DFT results

| Compound | Case | Theory | Remark | Result |
|---|---|---|---|---|
| a-Ga2O3 | O atom (bonded to 3 Ga; 3.76 Å from the defect) at interstitial H (charge -1; as a hydroxyl; nearest metals Ga at 2.5 Å, Ga at 2.5 Å, Ga at 2.8 Å, Ga at 3.0 Å and Ga at 3.0 Å) | LAK on r²SCAN geometries | such values missed their lab check; a learned potential made the glass; metals trap two of the electrons, and in HSE06 such forms are almost never as stable as charge +1; includes a lasting rearrangement of the glass | C_Q (e²qQ/h) of ¹⁷O 2.70 MHz |
| amorphous InGaZnO4 | O atom (bonded to 1 Ga and 3 Zn; to 1 Ga and 2 Zn without the defect; 1.67 Å from the defect) at an O vacancy (charge +2; the missing O was bonded to 1 In and 3 Zn; nearest metals Zn at 2.0 Å, Zn at 2.1 Å, In at 2.3 Å, Zn at 2.6 Å and In at 3.2 Å) | r2SCAN | such values missed their lab check; a learned potential made the glass | C_Q (e²qQ/h) of ¹⁷O -1.95 MHz; EFG asymmetry parameter η 0.88 |
| amorphous In-Ga-Zn oxide (In:Ga:Zn = 1:1:2) | O atom (bonded to 1 In and 3 Zn; 3.73 Å from the defect) at an O vacancy (charge 0; the missing O was bonded to 1 In and 3 Zn; nearest metals In at 1.6 Å, Zn at 1.8 Å, Zn at 2.3 Å, Zn at 2.4 Å and Ga at 3.6 Å) | LAK on r²SCAN geometries | such values missed their lab check; a learned potential made the glass | C_Q (e²qQ/h) of ¹⁷O 2.91 MHz |
| indium zinc oxide (amorphous, 1 In per 3 Zn) | O atom (bonded to 1 In and 3 Zn; 3.31 Å from the defect) at an O vacancy holding two H (charge +2; as one H on metal and a hydroxyl; the missing O was bonded to 3 In and 1 Zn; nearest metals Zn at 2.1 Å, In at 2.1 Å, In at 2.2 Å, In at 2.7 Å and Zn at 2.8 Å) | LAK on r²SCAN geometries | such values missed their lab check; a learned potential made the glass | C_Q (e²qQ/h) of ¹⁷O 1.20 MHz |
| a-InGaZnO (In:Ga:Zn = 3:1:2) | O atom (bonded to 2 In and 1 Ga; 2.92 Å from the defect) at an O vacancy holding one H (charge +1; as H on metal; the missing O was bonded to 2 In, 1 Ga and 1 Zn; nearest metals Zn at 1.8 Å, In at 2.0 Å, In at 2.1 Å, Ga at 2.8 Å and Ga at 3.5 Å) | LAK on r²SCAN geometries | such values missed their lab check; a learned potential made the glass | C_Q (e²qQ/h) of ¹⁷O 4.28 MHz |
| gallium zinc oxide (amorphous, 1 Ga per 5 Zn) | O atom (bonded to 1 Ga and 2 Zn; to 1 Ga and 3 Zn without the defect; 3.17 Å from the defect) at interstitial H (charge +1; as a hydroxyl; nearest metals Zn at 2.6 Å, Zn at 2.7 Å, Zn at 2.8 Å, Zn at 3.0 Å and Zn at 3.0 Å) | LAK on r²SCAN geometries | such values missed their lab check; a learned potential made the glass; includes a lasting rearrangement of the glass | C_Q (e²qQ/h) of ¹⁷O 4.60 MHz |
| indium gallium oxide (amorphous, 3 In per 1 Ga) | O atom (bonded to 4 In at 2.29 to 2.33 Å), quenched structure 4, no defects | LAK on r²SCAN geometries | such values missed their lab check; a learned potential made the glass; the sign means little, as η is near 1 | C_Q (e²qQ/h) of ¹⁷O 2.54 MHz |
| gallium zinc oxide (amorphous, 5 Ga per 1 Zn) | O atom (bonded to 2 Ga and 1 Zn; 2.99 Å from the defect) at interstitial H (charge -1; as a hydroxyl; nearest metals Ga at 2.3 Å, Zn at 2.4 Å, Ga at 2.5 Å, Ga at 2.6 Å and Ga at 2.7 Å) | HSE06 on r²SCAN geometries | such values missed their lab check; a learned potential made the glass; metals trap two of the electrons, and in HSE06 such forms are almost never as stable as charge +1; includes a lasting rearrangement of the glass | C_Q (e²qQ/h) of ¹⁷O 5.42 MHz |
| a-InGaZnO (In:Ga:Zn = 1:2:1) | O atom (bonded to 2 Ga and 1 Zn at 1.82 to 2.00 Å), quenched structure 2, no defects | LAK on r²SCAN geometries | such values missed their lab check; a learned potential made the glass | C_Q (e²qQ/h) of ¹⁷O -3.89 MHz |
| a-InGaZnO (In:Ga:Zn = 5:1:3) | O atom (bonded to 3 In and 1 Zn; 3.49 Å from the defect) at an O vacancy holding one H (charge -1; as H on metal; the missing O was bonded to 3 In and 1 Zn; nearest metals In at 1.9 Å, Zn at 2.3 Å, In at 2.3 Å, In at 2.5 Å and In at 3.7 Å) | r2SCAN | such values missed their lab check; a learned potential made the glass; it may ionize in a larger cell; metals trap two of the electrons, and in HSE06 such forms are almost never as stable as charge +1 | C_Q (e²qQ/h) of ¹⁷O 2.16 MHz; EFG asymmetry parameter η 0.70 |
| a-InGaZnO (In:Ga:Zn = 2:3:1) | O atom (bonded to 1 In and 2 Ga; 3.45 Å from the defect) at an O vacancy (charge +2; the missing O was bonded to 1 In, 1 Ga and 1 Zn; nearest metals In at 2.8 Å, Zn at 2.9 Å, Ga at 3.1 Å, In at 3.3 Å and Ga at 3.5 Å) | r2SCAN | such values missed their lab check; a learned potential made the glass; includes a lasting rearrangement of the glass | C_Q (e²qQ/h) of ¹⁷O 5.77 MHz; EFG asymmetry parameter η 0.21 |
| a-InGaZnO (In:Ga:Zn = 2:1:1) | O atom (bonded to 1 In, 1 Ga and 1 Zn; 2.79 Å from the defect) at an O vacancy (charge 0; the missing O was bonded to 2 Ga and 1 Zn; nearest metals Ga at 1.4 Å, Ga at 1.5 Å, Zn at 2.1 Å, Ga at 2.8 Å and Ga at 3.7 Å) | HSE06 on r²SCAN geometries | such values missed their lab check; a learned potential made the glass | C_Q (e²qQ/h) of ¹⁷O 5.39 MHz |
| a-InGaZnO (In:Ga:Zn = 1:3:2) | O atom (neighbours Ga at 1.83 Å (which has 4 O), Ga at 1.87 Å (4 O), Zn at 1.95 Å (3 O); 3.08 Å from the defect) at interstitial H (charge -1; as H on metal; nearest metals Zn at 1.7 Å, Zn at 1.7 Å, Ga at 2.8 Å, Ga at 3.0 Å and Ga at 3.4 Å) | LAK on r²SCAN geometries | such values missed their lab check; a learned potential made the glass; usually not the lowest form at this charge; the sign means little, as η is near 1 | C_Q (e²qQ/h) of ¹⁷O 5.12 MHz; EFG asymmetry parameter η 0.96 |
| a-In2O3 | O atom (bonded to 4 In; 3.17 Å from the defect) at an O vacancy holding one H (charge +1; as H on metal; the missing O was bonded to 3 In; nearest metals In at 1.9 Å, In at 2.3 Å, In at 2.4 Å, In at 3.4 Å and In at 4.0 Å) | HSE06 on r²SCAN geometries | such values missed their lab check; a learned potential made the glass | C_Q (e²qQ/h) of ¹⁷O 1.43 MHz |
| a-InGaZnO (In:Ga:Zn = 10:1:1) | O atom (bonded to 4 In at 2.12 to 2.40 Å), quenched structure 4, no defects | r²SCAN with semicore states | such values missed their lab check; a learned potential made the glass | C_Q (e²qQ/h) of ¹⁷O 2.40 MHz |
| amorphous In-Zn oxide (In:Zn = 1:1) | O atom (bonded to 2 In and 2 Zn; 3.29 Å from the defect) at interstitial H (charge +1; as a hydroxyl; nearest metals Zn at 2.3 Å, Zn at 2.5 Å, In at 2.6 Å, Zn at 2.9 Å and In at 2.9 Å) | r2SCAN | such values missed their lab check; a learned potential made the glass | C_Q (e²qQ/h) of ¹⁷O 3.49 MHz; EFG asymmetry parameter η 0.35 |
| a-InGaZnO (In:Ga:Zn = 4:2:3) | O atom (bonded to 3 In and 1 Zn; 3.89 Å from the defect) at an O vacancy holding one H (charge +1; as H on metal; the missing O was bonded to 3 In and 1 Zn; nearest metals In at 2.1 Å, In at 2.3 Å, Zn at 2.4 Å, In at 2.7 Å and Zn at 3.1 Å) | HSE06 on r²SCAN geometries | such values missed their lab check; a learned potential made the glass | C_Q (e²qQ/h) of ¹⁷O -1.17 MHz |
| amorphous Ga-Zn oxide (Ga:Zn = 1:1) | O atom (bonded to 2 Ga and 1 Zn; 2.65 Å from the defect) at an O vacancy (charge +2; the missing O was bonded to 1 Ga and 2 Zn; nearest metals Ga at 1.8 Å, Zn at 2.1 Å, Zn at 2.2 Å, Ga at 3.2 Å and Zn at 3.5 Å) | r2SCAN | such values missed their lab check; a learned potential made the glass | C_Q (e²qQ/h) of ¹⁷O 5.02 MHz; EFG asymmetry parameter η 0.17 |
| a-InGaZnO (In:Ga:Zn = 1:1:4) | O atom (bonded to 1 Ga and 3 Zn; 3.70 Å from the defect) at interstitial H (charge -1; as a hydroxyl; nearest metals Ga at 2.4 Å, Zn at 2.5 Å, Zn at 2.6 Å, Ga at 2.8 Å and Ga at 3.0 Å) | r2SCAN | such values missed their lab check; a learned potential made the glass; it may ionize in a larger cell; metals trap two of the electrons, and in HSE06 such forms are almost never as stable as charge +1 | C_Q (e²qQ/h) of ¹⁷O -2.88 MHz; EFG asymmetry parameter η 0.78 |
| indium gallium oxide (amorphous, 1 In per 1 Ga) | O atom (bonded to 1 In and 3 Ga; to 1 In and 2 Ga without the defect; 3.07 Å from the defect) at an O vacancy (charge +2; the missing O was bonded to 1 In and 2 Ga; nearest metals Ga at 1.8 Å, In at 2.3 Å, Ga at 2.7 Å, Ga at 2.8 Å and In at 3.2 Å) | LAK on r²SCAN geometries | such values missed their lab check; a learned potential made the glass; includes a lasting rearrangement of the glass | C_Q (e²qQ/h) of ¹⁷O -2.82 MHz |
| amorphous In-Ga oxide (In:Ga = 2:1) | O atom (bonded to 3 In and 1 Ga; 2.71 Å from the defect) at interstitial H (charge -1; as H on metal; nearest metals In at 1.9 Å, In at 2.0 Å, In at 2.4 Å, Ga at 2.7 Å and Ga at 3.2 Å) | r2SCAN | such values missed their lab check; a learned potential made the glass; usually not the lowest form at this charge | C_Q (e²qQ/h) of ¹⁷O -3.28 MHz; EFG asymmetry parameter η 0.28 |
| amorphous In-Ga-Zn oxide (In:Ga:Zn = 3:1:1) | O atom (bonded to 1 In, 1 Ga and 1 Zn; 3.31 Å from the defect) at an O vacancy (charge +2; the missing O was bonded to 2 In and 2 Zn; nearest metals In at 2.2 Å, In at 2.3 Å, Zn at 2.4 Å, Zn at 2.8 Å and Zn at 3.0 Å) | r2SCAN | such values missed their lab check; a learned potential made the glass | C_Q (e²qQ/h) of ¹⁷O 3.50 MHz; EFG asymmetry parameter η 0.77 |
| a-InGaZnO (In:Ga:Zn = 1:3:6) | O atom (bonded to 1 Ga and 3 Zn; 3.96 Å from the defect) at an O vacancy (charge 0; the missing O was bonded to 1 In, 1 Ga and 1 Zn; nearest metals Ga at 1.7 Å, In at 1.8 Å, Zn at 2.5 Å, Zn at 3.3 Å and Zn at 3.5 Å) | r2SCAN | such values missed their lab check; a learned potential made the glass | C_Q (e²qQ/h) of ¹⁷O -1.23 MHz; EFG asymmetry parameter η 0.34 |
| a-InGaZnO (In:Ga:Zn = 2:1:2) | O atom (bonded to 3 In; 3.40 Å from the defect) at an O vacancy holding one H (charge +1; as H on metal; the missing O was bonded to 3 In and 1 Ga; nearest metals Ga at 1.9 Å, In at 2.2 Å, In at 2.4 Å, In at 2.5 Å and Ga at 3.4 Å) | r2SCAN | such values missed their lab check; a learned potential made the glass | C_Q (e²qQ/h) of ¹⁷O 5.52 MHz; EFG asymmetry parameter η 0.15 |
| indium gallium oxide (amorphous, 1 In per 5 Ga) | O atom (bonded to 2 In and 1 Ga at 1.91 to 2.19 Å), quenched structure 1, no defects | LAK on r²SCAN geometries | such values missed their lab check; a learned potential made the glass; the sign means little, as η is near 1 | C_Q (e²qQ/h) of ¹⁷O -3.76 MHz |
| a-InGaZnO (In:Ga:Zn = 2:2:1) | O atom (bonded to 3 Ga; 3.86 Å from the defect) at interstitial H (charge -1; as a hydroxyl; nearest metals Zn at 2.3 Å, Ga at 2.4 Å, Ga at 2.4 Å, In at 2.8 Å and In at 2.9 Å) | r2SCAN | such values missed their lab check; a learned potential made the glass; it may ionize in a larger cell; metals trap two of the electrons, and in HSE06 such forms are almost never as stable as charge +1 | C_Q (e²qQ/h) of ¹⁷O 4.16 MHz; EFG asymmetry parameter η 0.04 |
| indium zinc oxide (amorphous, 5 In per 1 Zn) | O atom (bonded to 3 In; 3.50 Å from the defect) at an O vacancy (charge 0; the missing O was bonded to 4 In; nearest metals In at 1.8 Å, In at 2.0 Å, In at 2.8 Å, In at 2.8 Å and In at 3.7 Å) | HSE06 on r²SCAN geometries | such values missed their lab check; a learned potential made the glass; the structure isn't a minimum in HSE06; it may ionize in a larger cell; includes a lasting rearrangement of the glass | C_Q (e²qQ/h) of ¹⁷O 3.86 MHz |
| indium gallium oxide (amorphous, 1 In per 2 Ga) | O atom (bonded to 1 In and 2 Ga; 3.18 Å from the defect) at an O vacancy holding one H (charge -1; as H on metal; the missing O was bonded to 2 In and 1 Ga; nearest metals Ga at 1.5 Å, In at 2.0 Å, In at 2.4 Å, Ga at 3.0 Å and Ga at 3.4 Å) | LAK on r²SCAN geometries | such values missed their lab check; a learned potential made the glass; metals trap two of the electrons, and in HSE06 such forms are almost never as stable as charge +1 | C_Q (e²qQ/h) of ¹⁷O 4.61 MHz |